When dissolved Be in trigonal intermetallic Ni2Al3 in #164 (element-rich limits at μi = μi(pure element) or where a vacancy formation energy reaches zero, other compounds neglected) is calculated with RPBE on r²SCAN geometries (remark: the same calculation in r2SCAN missed its lab check; this route is in doubt), the Ni-rich equilibrium activation enthalpy of diffusion via V_Ni, with its most stable site as the zero of energy is 5.65 eV, the activation energy for Al-vacancy-mediated diffusion at equilibrium under Ni-rich conditions, referenced to the most stable site is 2.77 eV, the activation energy for Ni-vacancy-mediated diffusion at equilibrium under Al-rich conditions, referenced to the most stable site is 2.73 eV and the Al-rich equilibrium activation enthalpy of diffusion via V_Al, with its most stable site as the zero of energy is 4.81 eV.